First-principles data

tetragonal (P42/nmc) Hf0.5Zr0.5O2 with Ho on 18.8% of the cation sites and compensating vacancies on 4.69% of the O sites, stress-free, one quasi-random Hf13Zr13Ho6O61 cell
functional: r2SCAN+rVV10
remark: the tetragonal cell is distorted, and is tetragonal only on average; nearer to cubic than to tetragonal
effective coordination number of holmium: 7.3
mean bond length around Ho: 2.323 Å
effective coordination number of hafnium: 6.8
mean bond length around Hf: 2.136 Å
effective coordination number of zirconium: 6.8
mean bond length around Zr: 2.157 Å